Simulation summary

the gas-phase dissociative electron attachment e⁻ + SiMe3(NCO) → SiMe3 + NCO⁻ was studied in r2SCAN-D4//ωB97X-D3(BJ) (remark: not checked against measurements), where its Eth (thermochemical, 0 K) equals 1.79 eV.

the electron-induced heterolysis Se(NCO)2 → Se(NCO)⁺ + NCO⁻ in the gas phase was studied in CCSD(T)//ωB97X-D3(BJ) (remark: not checked against measurements), where its Eth (thermochemical, 0 K) equals 8.01 eV.

the gas-phase dissociative ionization e⁻ + IrMe → Ir⁺ + CH3 + 2 e⁻ was studied in ωB97M-V//ωB97X-D3(BJ) (remark: not checked against measurements; a ground state's spin is unsure), where its Eth (thermochemical, 0 K) equals 11.71 eV.

Within ωB97M-V//ωB97X-D3(BJ), the gas-phase dissociative ionization e⁻ + AsCl2(NEt2) → AsCl2⁺ + NEt2 + 2 e⁻ (remark: not checked against measurements) is found to have an Eth (thermochemical, 0 K) of 11.12 eV.

the gas-phase dissociative electron attachment e⁻ + SiCl3(NH3) → SiCl2(NH3) + Cl⁻ was studied in ωB97M-V//ωB97X-D3(BJ) (remark: not checked against measurements), where its Eth (thermochemical, 0 K) equals -1.39 eV.

Within PBE0-D3(BJ)//ωB97X-D3(BJ), the gas-phase dissociative ionization e⁻ + GeMe3(OiPr) → GeMe2(OiPr)⁺ + CH3 + 2 e⁻ (remark: not checked against measurements) is found to have an Eth (thermochemical, 0 K) of 9.47 eV.

the gas-phase dissociative ionization e⁻ + ZnMeEt → ZnEt⁺ + CH3 + 2 e⁻ was studied in ωB97M-V//ωB97X-D3(BJ) (remark: not checked against measurements), where its Eth (thermochemical, 0 K) equals 10.09 eV.

Within r2SCAN-D4//ωB97X-D3(BJ), the gas-phase electron-impact dissociative ionization PtBr(CO)2 + e⁻ → CO⁺ + PtBr(CO) + 2e⁻ (remark: not checked against measurements) is found to have an Eth (thermochemical, 0 K) of 15.31 eV.

Within CCSD(T)//ωB97X-D3(BJ), the gas-phase dissociative electron attachment e⁻ + SbH2Br → SbHBr + H⁻ (remark: not checked against measurements) is found to have an Eth (thermochemical, 0 K) of 1.96 eV.

the gas-phase dissociative ionization e⁻ + Nb(OEt)5 → Nb(OEt)4 + OEt⁺ (rearranged) + 2 e⁻ was studied in ωB97M-V//ωB97X-D3(BJ) (remark: not checked against measurements), where its Eth (thermochemical, 0 K) equals 10.04 eV.

Within ωB97M-V//ωB97X-D3(BJ), the gas-phase dissociative electron attachment e⁻ + Mo(PhEt)(CO)2 → Mo(PhEt)(CO)⁻ + CO (PhEt: ethylbenzene) (remark: not checked against measurements) is found to have an Eth (thermochemical, 0 K) of 1.27 eV.

non-resonant production of the fragment ion pair Si⁺ + SiH3O⁻ by electron impact on gaseous Si(OSiH3) was studied in ωB97M-V//ωB97X-D3(BJ) (remark: not checked against measurements), where its Eth (thermochemical, 0 K) equals 9.95 eV.

Within ωB97M-V//ωB97X-D3(BJ), ion-pair production in the gas phase (e + InH(NH2)2 → In(NH2)2⁺ + H⁻ + e) (remark: not checked against measurements) is found to have an Eth (thermochemical, 0 K) of 8.95 eV.

Within CCSD(T)//ωB97X-D3(BJ), the gas-phase dissociative electron attachment e⁻ + PH2(NCO) → PH2⁻ + NCO (remark: not checked against measurements) is found to have an Eth (thermochemical, 0 K) of 2.32 eV.

the gas-phase dissociative electron attachment e⁻ + Bi(SiH3) → Bi + SiH3⁻ was studied in ωB97M-V//ωB97X-D3(BJ) (remark: not checked against measurements), where its Eth (thermochemical, 0 K) equals 0.62 eV.

Within ωB97M-V//ωB97X-D3(BJ), the gas-phase dissociative ionization e⁻ + ZnMeF → ZnF + CH3⁺ + 2 e⁻ (remark: not checked against measurements) is found to have an Eth (thermochemical, 0 K) of 13.02 eV.

the gas-phase dissociative ionization e⁻ + TeCl(OEt) → TeCl + OEt⁺ (rearranged) + 2 e⁻ was studied in B2GP-PLYP-D3(BJ)//ωB97X-D3(BJ) (remark: not checked against measurements), where its Eth (thermochemical, 0 K) equals 8.54 eV.

the gas-phase dissociative electron attachment e⁻ + ZrCl3(OSiMe3) → ZrCl3 + OSiMe3⁻ was studied in B2GP-PLYP-D3(BJ)//ωB97X-D3(BJ) (remark: not checked against measurements), where its Eth (thermochemical, 0 K) equals 3.01 eV.

electron ionization of gaseous RhCl with loss of a neutral chlorine atom to leave Rh⁺ + 2e⁻ was studied in r2SCAN-D4//ωB97X-D3(BJ) (remark: not checked against measurements; an atom's spin-orbit lowering may be too small), where its Eth (thermochemical, 0 K) equals 11.28 eV.

Within CCSD(T)//ωB97X-D3(BJ), the gas-phase DI channel e⁻ + SiH2FI → 2e⁻ + SiH2I⁺ + F (remark: not checked against measurements) is found to have an Eth (thermochemical, 0 K) of 14.03 eV.

the gas-phase ion-pair formation e⁻ + CH2NHMe → NHMe⁺ (rearranged) + CH2⁻ + e⁻ (parent molecule: methylaminomethyl radical) was studied in CCSD(T)//ωB97X-D3(BJ) (remark: not checked against measurements), where its Eth (thermochemical, 0 K) equals 9.51 eV.

Within PBE0-D3(BJ)//ωB97X-D3(BJ), the gas-phase DI channel e⁻ + CBrI3 → 2e⁻ + CBrI2⁺ + I is found to have an Eth (thermochemical, 0 K) of 9.11 eV.

Within ωB97M-V//ωB97X-D3(BJ), ion-pair production in the gas phase (e + RhCl(PF3) → Rh(PF3)⁺ + Cl⁻ + e) (remark: not checked against measurements; a ground state's spin is unsure) is found to have an Eth (thermochemical, 0 K) of 7.27 eV.

the gas-phase dissociative ionization e⁻ + SnMe3(SMe) → SnMe2(SMe) + CH3⁺ + 2 e⁻ was studied in B2GP-PLYP-D3(BJ)//ωB97X-D3(BJ) (remark: not checked against measurements), where its Eth (thermochemical, 0 K) equals 12.59 eV.